At the rev-vdW-DF2 level, the band of the rock of CH3 bonded to N (the 3rd highest in wavenumber of 3 such; 2 modes per cell) at the reacting site before the step O-H* + (O)2Hf(C5H5)(NMe2)* → (O)3Hf(C5H5)* + HNMe2 (earlier: HfCp(NMe2)3 binds at O-H and loses NMe2 as HNMe2, then the grafted group loses NMe2 as HNMe2 to another O-H) on amorphous SiO2 with 4.1 OH per nm² (1.5 nm² cell) (remark: such values missed their lab check in r2SCAN+rVV10; one small patch, and a learned potential made the glass) shows an intensity-weighted band centre (harmonic) of 1044 cm^-1.